Computed values

| Crystal | Case | Functional | Remark | ε(-1/-2) − E$_{VBM}$, a-SiO$_{2}$ [eV] | Depth of the (-1/-2) defect level below the conduction band edge of amorphous SiO$_{2}$ [eV] |
|---|---|---|---|---|---|
| C vacancy near the nitrided SiO$_{2}$/4H-SiC interfaces on both polar faces | 3.8 Å into the 4H-SiC from interface 1, the Si face, (0001), of 4H-SiC against nitrided SiO2, at a site bonded to 4 Si | HSE06 hybrid DFT | one site in one model; a metastable level; this method missed its lab check | 5.01 | 2.46 |